We ran r2SCAN+rVV10 on bis(cyclopentadienyl)ruthenium adsorbed on SiO2 (amorphous, Si-CH3 surface density 4.1/nm²) (1.45 nm² surface unit cell) (remark: not checked against measurements; one patch of a glass that a learned potential made; the slab may have a lower form) and found that its molecular adsorption energy (negative if bound) is -0.55 eV.
We ran rev-vdW-DF2//r2SCAN+rVV10 on H2 adsorbed on amorphous HfO2 (6.7 OH per nm²) after chemisorption of (ethylcyclopentadienyl)(dimethylpentadienyl)ruthenium as O-Ru(EtCp)* at O-H* sites with release of Hdmpd (1.19 nm² surface unit cell) (remark: not checked against measurements; one patch of a glass that a learned potential made; the reference surface relaxed to a lower form) and found that its molecular adsorption energy (negative if bound) is -0.18 eV.